| crystal | space group | case | method | remark | result |
|---|---|---|---|---|---|
| SnSi5C3Ge3 | No. 1 | - | DFT-PBE | - | density of electronic states g(E) within roughly 0.4 eV on either side of the Fermi level 0.132 states/eV per atom |
| SnGe | R-3m | - | DFT-r2SCAN | - | density of electronic states g(E) within roughly 0.4 eV on either side of the Fermi level 0.167 states/eV per atom |
| Ba2Pd7Hg3O14 | C2/m | Pt substituting for Pd (site 4 of 4), 1 in 7 | DFT-r2SCAN | - | density of electronic states g(E) within roughly 0.4 eV on either side of the Fermi level 0.175 states/eV per atom |
| hcp Ir | P63/mmc | - | DFT-PBE | - | density of electronic states g(E) within roughly 0.4 eV on either side of the Fermi level 1.261 states/eV per atom |
| SnPb3CGe3 | No. 38 | - | DFT-r2SCAN | - | density of electronic states g(E) within roughly 0.4 eV on either side of the Fermi level 0.242 states/eV per atom |
| WHfS2Te2 | No. 187 | - | DFT-PBE | - | density of electronic states g(E) within roughly 0.4 eV on either side of the Fermi level 0.411 states/eV per atom |
| CSi3 | R3m | - | MS2 | doubtful | density of electronic states g(E) within roughly 0.4 eV on either side of the Fermi level 0.198 states/eV per atom |
| Pd2GeSi | No. 31 | Ga substitutional on Ge, 25% Ga | SCAN | - | density of electronic states g(E) within roughly 0.4 eV on either side of the Fermi level 0.267 states/eV per atom |
| FeCoPd4 | No. 8 | - | DFT-PBEsol | doubtful | density of electronic states g(E) within roughly 0.4 eV on either side of the Fermi level 0.919 states/eV per atom; spin polarization near the Fermi level -57.10 % |
| Zr3CN | R3c | neutral C vacancy, 30-atom cell | DFT (LDA) | - | density of electronic states g(E) within roughly 0.4 eV on either side of the Fermi level 0.662 states/eV per atom |
| TaNb3S8 | - | 2D slab | DFT-PBEsol | doubtful | density of electronic states g(E) within roughly 0.4 eV on either side of the Fermi level 0.625 states/eV per atom |
| Ni4AgCuSn2 | No. 166 | Co substitutional on Ni (next to 1 Ag, 3 Cu, 6 Ni and 4 Sn), under +1.6% of biaxial strain in the (0001) plane ({111} on the underlying cubic axes), 25% Co | DFT-PBE | - | density of electronic states g(E) within roughly 0.4 eV on either side of the Fermi level 0.723 states/eV per atom; spin polarization near the Fermi level -23.16 %; net spin magnetic moment per cell 1.081 Bohr magnetons; highest spin moment of any atom 0.884 Bohr magnetons |
| cubic lutetium dihydride | - | neutral H self-interstitial, 24-atom cell | DFT-r2SCAN | - | density of electronic states g(E) within roughly 0.4 eV on either side of the Fermi level 0.165 states/eV per atom |
| Ti4GaAl3 | No. 47 | Zr substitutional on Ti, 1 in 16 | AM05 | - | density of electronic states g(E) within roughly 0.4 eV on either side of the Fermi level 0.863 states/eV per atom |
| Ni3Al5 | P4/mmm | Au substituting for Ni (site 2 of 3), 16.7% Au | revPBE | - | density of electronic states g(E) within roughly 0.4 eV on either side of the Fermi level 0.378 states/eV per atom |
| Pt3Zn3Al2 | No. 6 | - | DFT-r2SCAN | - | density of electronic states g(E) within roughly 0.4 eV on either side of the Fermi level 0.276 states/eV per atom |
| HfTaC2 | R-3m | - | rev-vdW-DF2 | - | density of electronic states g(E) within roughly 0.4 eV on either side of the Fermi level 0.264 states/eV per atom |
| rocksalt cadmium telluride | No. 225 | - | DFT-PBE | doubtful | density of electronic states g(E) within roughly 0.4 eV on either side of the Fermi level 0.378 states/eV per atom |
| TaNbW2S8 | No. 35 | - | DFT-PBE | - | density of electronic states g(E) within roughly 0.4 eV on either side of the Fermi level 0.425 states/eV per atom |
| Au3Ag3Sn2 | No. 187 | Bi substitutional on Sn (site 1 of 2), 25% Bi | DFT (LDA) | doubtful | density of electronic states g(E) within roughly 0.4 eV on either side of the Fermi level 0.279 states/eV per atom |
| TiMoS3Se | P3m1 | Sb substituting for S (site 3 of 3), 1 in 12 | GFN1-xTB (tight binding) | doubtful: it relaxed to a cell whose proportions differ from the given one's by over 8% | density of electronic states g(E) within roughly 0.4 eV on either side of the Fermi level 0.440 states/eV per atom |
| Ta2NbRu3 | No. 123 | - | DFT-PBEsol | doubtful: the average over energy may be far from the value at the Fermi level itself, and can even change the other way | density of electronic states g(E) within roughly 0.4 eV on either side of the Fermi level 0.836 states/eV per atom |
| Ta2WMoC4 | C2 | N substituting for C (next to 2 Mo, 3 Ta and 1 W), 1 in 12 | DFT-PBEsol | - | density of electronic states g(E) within roughly 0.4 eV on either side of the Fermi level 0.483 states/eV per atom |
| As4P | No. 8 | - | optB86b-vdW | - | density of electronic states g(E) within roughly 0.4 eV on either side of the Fermi level 0.141 states/eV per atom |